DFT results

| Formula | Symmetry | Case | Method | Remark | Work function Φ [eV] | expt. |
|---|---|---|---|---|---|---|
| NaCl-type tin antimonide | - | (001) surface, 15.5 Å film | PBE | - | 4.22 | - |
| In (indium) | I4/mmm | (001) surface, 15.7 Å film | PBEsol | - | 4.00 | In (tetragonal, I4/mmm): work function 4.12 eV |
| Zr3Si2 | - | (100)-oriented film, about 11 Å thick | LDA | - | 3.32 | - |
| Fe3Ge | Pm-3m | (111) surface, 10.5 Å film | r2SCAN | - | 4.70 | - |
| Fe (iron) | - | (001)-oriented film, about 13 Å thick | MS2 | - | 3.83 | - |
| Co2CSe | Pmn2_1 | (100) surface, 4.2 Å film | AM05 | - | 4.80 | - |
| ordered FeS0.5Se0.5 | P4mm | two-dimensional (2D) nanosheet, 1 layer | PBE | doubtful | 4.33 | - |
| NiCoSi2 | Pmc2_1 | (010) surface, 5.8 Å film | PBEsol | - | 4.37 | - |
| Mn2As | P4/nmm | (100) surface, 5.3 Å film | PBEsol | - | 4.13 | - |
| NiCoSi4 | Pmmn | (100) surface, 7.5 Å film | LDA | - | 5.23 | - |
| Sn4Cu | Ccce | (110) surface, 8.3 Å film | LDA | - | 4.30 | - |
| corundum vanadium sesquioxide | - | (0001) surface, 7.1 Å film | PBEsol | - | 3.27 | V2O3 (R-3c): work function 4.9 eV (photoemission spectroscopy) |
| TiZrHfSe6 | R3 | two-dimensional (2D) nanosheet, 2 layers | LDA | - | 5.59 | - |
| IrMn3 | P6_3/mmc | (0001) surface, 8.0 Å film | PBEsol | doubtful | 5.11 | - |
| Pb2Al2ZrCa | I4mm | (100) surface, 4.3 Å film | PBEsol | - | 3.47 | - |
| Co2YB2 | I4/mmm | (101) surface, 13.3 Å film | PBE | - | 4.80 | - |
| beta-zirconium monosilicide | - | (110) surface, 10.5 Å film | PBEsol | - | 2.79 | - |
| EuS (europium sulfide) | Fm-3m | (001) surface, 8.6 Å film | PBEsol | - | 2.54 | EuS (cubic, Fm-3m): work function 3.3 eV |
| TiSiGe | P2/c | (001) surface, 9.0 Å film | PBE | - | 4.53 | - |
| zinc-blende BiTl | - | (110) surface, 19.4 Å film | PBEsol | - | 4.23 | - |
| Ga13C2 | - | (0001)-oriented film, about 12 Å thick, with In for the outermost Ga | PBEsol | - | 3.61 | - |
| FeNi3 | I4/mmm | (100) surface, 3.5 Å film | PBEsol | - | 4.87 | - |
| SnSTe | P3m1 | two-dimensional (2D) nanosheet, 1 layer | r2SCAN+D3(BJ) | doubtful | 5.66 | - |
| PbSi3C3Sn | - | neutral Sn antisite on the Pb site (Sn(Pb)) in a sheet, 32-atom cell | PBEsol | doubtful | 4.21 | - |